First-principles data

HSE06+D3(BJ) gives an O vacancy near the interface of amorphous HfO2 on monolayer MoS2 (1.1 Å into the amorphous HfO2 from interface 1, total charge +2, reaction: H in the O vacancy + H on a nearby anion → the vacancy + H2) (remark: one path at one site in one model; may include a change elsewhere in the stack; not checked against measurements) an activation energy of the reverse reaction of 1.23 eV.
r2SCAN with semicore states gives an O atom (bonded to 1 In and 2 Ga at 1.81 to 2.23 Å) in a-InGaZnO$_4$ at a low density of 4.75 g/cm³ (defect-free, melt-quenched sample 1) (remark: such values missed their lab check; a learned potential made the glass; the sign means little, as η is near 1) a nuclear quadrupole coupling constant C_Q of ¹⁷O of 3.81 MHz.
HSE predicts that AlB2-type ZrB2 [P6/mmm] (r2SCAN structure) has a G/A (ballistic) across (0001) of 0.316 ×10¹⁵ S/m², a G/A (ballistic) across (10$\bar{1}$0) of 0.335 ×10¹⁵ S/m², a G/A (ballistic) across (11$\bar{2}$0) of 0.336 ×10¹⁵ S/m² and a G/A (ballistic) across (10$\bar{1}$1) of 0.335 ×10¹⁵ S/m².
HSE gives V_O near the a-Al$_2$O$_3$/a-SiO$_2$ interface (site with 1 Al and 1 Si neighbors in amorphous SiO$_2$, 0.1 Å away from interface 2) (remark: one site in one model; a metastable level; includes a wider rearrangement of the stack; not converged with the cell's size; this method missed its lab check; includes rebonding) an unrelaxed trap level (+1 → 0, initial-state geometry) above the valence band top of amorphous Al$_2$O$_3$ of 4.61 eV, a Franck-Condon relaxation energy in charge state 0 after the vertical transition from +1 of 3.12 eV, an unrelaxed trap level (0 → +1, initial-state geometry) above the valence band top of amorphous Al$_2$O$_3$ of -0.21 eV, a Franck-Condon relaxation energy in charge state +1 after the vertical transition from 0 of 1.69 eV and a configuration coordinate displacement ΔQ for the +1/0 transition of 17.7 amu^½ Å.
r2SCAN+rVV10 gives layered hexagonal GaN alloyed with Ca and Ge (8.33% and 8.33% of the cation sublattice, respectively), flat layers imposed (fully relaxed Ga$_{40}$Ca$_4$Ge$_4$N$_{48}$ supercell, one special quasi-random structure) (remark: the same calculation in HSE06 missed its lab check) a theoretical energy band gap (counting any defect levels) of 1.53 eV.
r2SCAN+rVV10 predicts that SiMe2Cl2 adsorbed on Si(100)-(2×1), with one Cl on each dimer atom (coverage 0.85 × 10¹⁴ cm⁻², molecular state) has a total Bader charge summed over the adsorbate atoms, net of nuclear charge of 0.00 e and a change in vacuum level on adsorption of 0.52 eV.
LAK on r2SCAN geometries predicts that an O atom (bonded to 3 Ga; 2.64 Å from the defect) at an O vacancy holding one H (charge +1; as H on metal; the missing O was bonded to 3 Ga; nearest metals Ga at 1.8 Å, Ga at 2.0 Å, Ga at 2.9 Å, Ga at 3.0 Å and Ga at 3.4 Å) in amorphous Ga$_2$O$_3$ (a-Ga$_2$O$_3$) (remark: such values missed their lab check; a learned potential made the glass) has a nuclear quadrupole coupling constant C_Q of ¹⁷O of 4.68 MHz.
r²SCAN predicts that the Al-O pair (Al on Mo's site and interstitial O) in Mo [Im-3m] (108-site supercell) has an Al–O separation in the most stable configuration found of 1.77 angstrom.
rev-vdW-DF2 gives CCHCHCHC on Co(0001) (remark: this method missed its lab check) a ΔE$_f$ [CH$_4$(g)/H$_2$(g) reference] of 5.10 eV.
transition-state theory on r2SCAN+rVV10 gives HfCl4 adsorbed on a full inhibitor layer of pyridine (bound by pyridine → pyridine*; 2.5 per nm²), less one molecule per cell, on pristine Ru(0001) (slab cell with a surface area of 1.57 nm²) (remark: not checked against measurements; with estimated vibrations) an Arrhenius activation energy of molecular desorption at 250 °C of 3.16 eV, a log10 of the prefactor of molecular desorption in s⁻¹ at 250 °C of 17.6, a log10 of the rate constant for non-dissociative desorption in s⁻¹ at 150 °C of -20.1, a log10 of the rate constant for non-dissociative desorption in s⁻¹ at 250 °C of -12.9 and a log10 of the rate constant for non-dissociative desorption in s⁻¹ at 350 °C of -8.0.
r²SCAN gives an O atom (bonded to 1 In, 1 Ga and 1 Zn; 2.53 Å from the defect) at interstitial H (charge -1; as a hydroxyl; nearest metals Ga at 2.5 Å, Ga at 2.6 Å, In at 2.8 Å, Ga at 3.1 Å and Ga at 3.1 Å) in amorphous phase of In-Ga-Zn-O with 2:1:1 cation stoichiometry (remark: not checked against measurements; a learned potential made the glass; it may ionize in a larger cell; metals trap two of the electrons, and in HSE06 such forms are almost never as stable as charge +1; includes a lasting rearrangement of the glass; without the cell's charged background, about 0.2 eV higher per unit of positive charge; with the core hole its sign may differ) a ΔE$_B$(O 1s, initial state) with respect to the pristine-film O average of -0.06 eV and an initial-state O 1s core-level binding energy shift relative to the same atom in the defect-free structure of -0.02 eV.
HSE06 on r2SCAN geometries predicts that an O atom (bonded to 2 Ga and 1 Zn at 1.86 to 2.01 Å) (the lower in coupling of 2 such) in amorphous phase of In-Ga-Zn-O with 2:2:1 cation stoichiometry (defect-free, melt-quenched sample 1) (remark: such values missed their lab check; a learned potential made the glass) has a nuclear quadrupole coupling constant C_Q of ¹⁷O of 5.52 MHz.
CCSD(T)//ωB97X-D3(BJ) predicts that the WCl$_4$ + O⁻ channel of DEA to gaseous WOCl$_4$ (remark: not checked against measurements; some of this molecule's thresholds have a large triples correction) has an E$_{th}$ (thermochemical, 0 K) of 4.80 eV.
PBE0-D3(BJ)//ωB97X-D3(BJ) gives the gas-phase dissociation CdCl2 → CdCl + Cl (remark: not checked against measurements) a BDE at 0 K of 3.84 eV.
ωB97X-D3(BJ) gives gaseous SiMeF⁺ (doublet, cation of: fluoro(methyl)silicon) a zero-point energy correction of 1.044 eV, a harmonic frequency of the softest vibrational mode of 120 cm^-1 and a highest harmonic frequency of 3191 cm^-1.
r²SCAN predicts that polar o-Hf$_{0.5}$Zr$_{0.5}$O$_2$ with 6.25% of the cations replaced by Fe and 1.56% of the O sites left vacant as compensation (fully relaxed Hf$_{15}$Zr$_{15}$Fe$_2$O$_{63}$ supercell, one special quasi-random structure) (remark: not checked against measurements) has a unit-cell edge length a of 5.261 angstrom, a lattice parameter b of 5.043 angstrom and a c-axis lattice parameter of 5.082 angstrom.
r²SCAN gives In on Zr's site in HfZrO4 [P-1] (an ordered alloy) a Bader charge of the In atom in charge state +1 of 2.04 e and a Bader charge of the In atom in charge state -1 of 2.03 e.
r²SCAN gives copper [No. 225] (stretched equally in all directions within (100), thickness unconstrained) a volumetric strain under a biaxial strain of 0.8% of 0.4 %, a volumetric strain under a biaxial strain of 2% of 1.0 %, a volumetric strain under a biaxial strain of 4% of 1.6 %, a volumetric strain under a biaxial strain of 5% of 1.7 %, a volumetric strain under a biaxial strain of 6% of 1.8 % and a volumetric strain under a biaxial strain of 8% of 1.5 %.
B3LYP-D4/C-PCM with no outer waters predicts that aqueous [Ga(N2H5)(OH)(H2O)4]³⁺ (octahedral, singlet, ligand bound by 1 amine N, protonated at amine N; ligand, in any protonation state: hydrazine) has a bond length d(Ga–N) to the amine donor of 2.159 angstrom, a length of the Ga–O(H) bond of 1.868 angstrom, a shortest gallium–water bond length of 2.025 angstrom and a max. gallium–water bond length r(Ga–O$_w$) of 2.040 angstrom.
r²SCAN predicts that a defect pair of a missing carbon atom and a substitutional gallium impurity at the silicon site in 4H-silicon carbide (hk configuration, Si(h) and C(k) sites, total magnetic moment 0 μ_B for q = +1 and 1 μ_B for q = 0) (remark: such barriers missed their lab check, and real ones can be far lower) has a nonradiative electron capture barrier in the Marcus approximation, charge state +1 before capture of 0.14 eV, a classical activation energy for hole capture at charge 0, from the CC diagram of 0.88 eV and a Marcus hole-capture barrier, q = 0 of 0.79 eV.
HSE06 on r2SCAN geometries gives an In atom (neighbours O at 2.08, 2.12, 2.12, 2.18 and 2.23 Å; nearest metal Ga at 2.92 Å; 4.0 Å from the defect) at an O vacancy (charge +1; the missing O was bonded to 1 In, 1 Ga and 1 Zn; nearest metals In at 1.9 Å, Zn at 2.0 Å, Ga at 2.6 Å, Ga at 3.7 Å and Ga at 3.9 Å) in amorphous In-Ga-Zn oxide (In:Ga:Zn = 1:2:1) (remark: a learned potential made the glass; this form is never the stable one in HSE06) a s-projected atomic spin population (PAW sphere) of 0.001 electrons, a p contribution to the atom's net spin in its projector augmented-wave (PAW) sphere of 0.000 electrons and a local d spin magnetization in the PAW sphere of 0.000 electrons.
RPBE predicts that a tin-vacancy complex in face-centered cubic iridium (in the most stable geometry along its diffusion pathway) (remark: the same calculation in PBEsol missed its lab check) has a lowest principal value of the force dipole tensor (positive when it dilates the crystal) of -3.0 eV, a second-largest principal component of the elastic dipole tensor (positive if the defect expands the lattice) of 1.0 eV and a largest eigenvalue of the defect force-dipole tensor (positive when the defect expands the lattice) of 1.8 eV.
RPBE//rev-vdW-DF2 gives the reaction chd* → cyclo[CH2CHCHCHCHCH]* + H* on Si-terminated tetragonal MoSi2(112) (chd: 1,3-cyclohexadiene) (remark: not checked against measurements) a reaction energy E$_{rxn}$, non-interacting separate adsorbates of 0.16 eV.
r²SCAN predicts that Cl substituting for Mo at the coincidence interface of tetragonal MoSi2(110) with β-Si3N4(0001) (one solute atom per 0.53 nm², matched at 3:1 surface cells, rotated by 29.9°, Si3N4 strained by 3.1% and 2.8%) (remark: this method missed its lab check; an idealized interface, with no sites tried inside the Si3N4; the fracture surfaces are metastable; includes a transfer of charge that parted faces wouldn't have) has a solute-induced change in the work of separation per solute atom in the Rice-Wang model, solute on the Si$_3$N$_4$ side after fracture (negative = embrittling) of -0.98 eV and a ΔW$_{sep}$/A, solute on the Si$_3$N$_4$ fracture surface of -0.30 J m⁻².